| crystal | space group | system | theory | remark | result |
|---|---|---|---|---|---|
| zb-Al₀.₆₇Sc₀.₃₃N supercell whose cation sublattice is 2.08% silicon and whose anion sublattice is 2.08% carbon | - | no applied stress, one SQS realization with cell contents Al₃₁Sc₁₆SiCN₄₇ | HSE06 on r²SCAN+rVV10 geometries | not checked against measurements | E_VBM − E_VBM(wurtzite), aligned at the anions -0.15 eV; shift of the conduction band minimum from its wurtzite-phase value, referenced to the anions -0.58 eV |
| the transition state of the gas-phase protolysis Nb(CH3)3Cl2 + CH3OH → Nb(CH3O)(CH3)2Cl2 + CH4 | - | singlet path | ωB97X-D3(BJ) | - | magnitude of ν_imag 1311 cm-1; length of the extra niobium-hydrogen bond connecting the two reaction partners 2.07 Å; order of the additional niobium-hydrogen bond between the two reacting species from Mayer analysis 0.17; q_Hirshfeld (first reactant fragment) -0.04 e |
| interstitial H in amorphous In-Si oxide (In:Si = 5:1) | - | - | r²SCAN | a learned potential made the glass; not checked against measurements; the RPA puts such levels lower in energy; some of its traps are shallow in r2SCAN, and may ionise in a larger cell | standard deviation of the ε(+1/-1) transition level across defect sites 0.17 eV; site-to-site standard deviation of the +1/-1 thermodynamic transition level, allowing any energy-lowering hop in each charge state 0.21 eV |
| isolated V adatom on a 1T-ZrS₂ monolayer | - | - | r²SCAN+rVV10 | may depend on the cell and k-mesh | adatom–S bond length (shortest) at the most stable site 2.30 Å; height above the topmost atom of the clean surface at the most stable adsorption site 0.85 Å; net Bader charge at the lowest-energy adsorption site 1.20 e; absolute Hirshfeld spin moment of the adatom at its most stable site 2.48 Bohr magnetons |
| TiBr₄* → TiBr₃* + Br* on Al-terminated Al₃Ti(110) with 17.1 Al/nm² preadsorbed | - | 1.4 nm² surface supercell | harmonic transition-state theory on r²SCAN+rVV10//rev-vdW-DF2 | the same calculation in rev-vdW-DF2 missed its lab check on clean surfaces' barriers; DFT didn't follow the whole path; may be too fast, as any rise to the separated fragments isn't counted | log10 of the rate constant of the forward reaction in s⁻¹ at 200 °C 11.6; log10 of the rate constant of the forward reaction in s⁻¹ at 300 °C 11.8; log10 of the rate constant of the forward reaction in s⁻¹ at 400 °C 11.8; log10 of the reactive sticking probability at 300 °C 0.0 |
| bare Ir(111) | - | ordered monolayer of the phosphonic acid C11H25O3P (R-PO(OH)2 → RPO3H* + ½ H2, R = undecyl), 3.93 molecules per nm², 1 per cell | BEEF-vdW on rev-vdW-DF2 geometries | not checked against measurements; a thicker slab probably binds a little more strongly | monolayer formation energy per molecule from the uncoated substrate and the vapor (negative values favorable) -1.46 eV |
| CuAu-I ordered In₀.₅Ga₀.₅As | P4̄m2, #115 | complex of Te on the As site and C on the As site, chemically ordered alloy, most stable configuration at every charge state | r²SCAN | not checked against measurements | relaxation volume ΔV_rel of the 0 charge state -15.5 Å3; slope of the defect formation energy versus biaxial strain in the (001) plane (tensile positive) for charge state 0 51 meV/%; min. dE_f/dε over orientations (uniaxial stress ∥ [100], tetragonal cell, tensile ε > 0, q = 0) 20 meV/%; maximum strain derivative of the defect formation energy over orientations, uniaxial tension along [100] of the tetragonal cell, charge state 0 30 meV/% |
| ordered GeSe₀.₇₅S₀.₂₅ | P1̄, #2 | Ta on the Ge site, ordered alloy, 2i, first shell of 1 S plus 2 Se averaging 2.53 Å, optimal growth conditions for this defect, elemental-referenced chemical potentials -2.44 eV for Ta and 0 eV for Ge | r²SCAN+rVV10 with HSE06 band edges | the defect may not keep this charge in a larger cell; not checked against measurements | formation energy at the VBM for charge state -3 7.02 eV |
| c-AsB | - | complex of C on the As site and Be on the B site, energetically preferred configuration in each charge state | r²SCAN | not checked against measurements | relaxation volume at charge -1, Fermi level at the top of the valence band -10.6 Å3; relaxation volume for q = -1, EF at the CBM -9.4 Å3; gradient of formation energy against tensile biaxial strain, (001) plane, charge -1, p-type limit (EF at VBM) 143 meV/%; dE_f/dε for uniaxial stress ∥ [110] (ε > 0 in tension, q = -1, EF = E_VBM, min. over orientations) 63 meV/%; formation energy change per unit tensile strain under [110] uniaxial stress, highest value over orientations, q = -1, EF at the valence band maximum 77 meV/% |
| adsorbate-free Mo(110) | - | band of the antisymmetric N-C stretch of CH bonded to two C and N (mixed with the rock of CH3 bonded to C; C-C stretch of CH3 bonded to C; one mode per cell) at the reacting site after the step SiH3(NiPr2) → SiH3* + NiPr2*, 1.1 nm² supercell | r²SCAN+rVV10 | not checked against measurements; the product may have lower forms | infrared intensity I⊥ (per cell, field perpendicular to the surface plane) 0.0 km/mol |
| unpassivated clean AlN(101̄0) surface | - | neutral Sn atom on Al's site, surface cell area 1.23 nm² | r²SCAN+rVV10 | the reference's carrier lies at the surface, so it depends on that one's depth | q(Sn) from Bader partitioning, first atomic layer 1.47 e; q_Bader(Sn), second atomic layer 2.05 e; Bader partial charge on tin in the 3rd atomic layer 2.00 e; Bader charge of the Sn atom in the fourth atomic layer 2.04 e; net Bader charge on the Sn atom in the sixth atomic layer 2.05 e |
| zincite (OZn) | - | Pd on the Zn site, charge +1, spin 3/2, about C3v symmetry, nucleus: O with 4 Zn at 1.96 to 1.97 Å, 5.0 Å from the atom with the most spin, mean of 3 alike | r²SCAN on HSE06 geometries | - | CQ(¹⁷O) -0.20 MHz; net spin within the atom's Voronoi cell 0.009 electrons |
| Al₂Pt | Fm3̄m, #225 | free-standing 0.94 nm diameter [100] nanowire, 24 atoms per unit cell, composition Al₁₆Pt₈ | PBEsol on rescaled r²SCAN geometries | this method missed its lab check on elements' work functions | work function 4.12 eV |
| single Pd atom adsorbed at the B step edge (triangular microfacet) of Ru(0001) | - | - | r²SCAN+rVV10 | this method missed its lab check on barriers; the slab's magnetism may be an artefact | diffusion barrier for hopping along the lower step edge 0.497 eV; Ehrlich–Schwoebel barrier for hopping (step-descent saddle energy minus terrace saddle energy) 0.401 eV |
| Ni₃Si | Pm3̄m, #221 | Cd on the Ni site | optB86b-vdW on r²SCAN geometries | not checked against measurements | solution energy of Cd relative to bulk Cd and bulk Ni 1.96 eV |
| rutile O₂Sn | P4₂/mnm, #136 | vanadium on the Sn site, N↑ − N↓ equivalent to 1 μB at q = +2 and 0 μB at q = +1 | HISS | such values missed their lab check | emission FWHM at 0 K for electron capture in charge state +2 0.51 eV |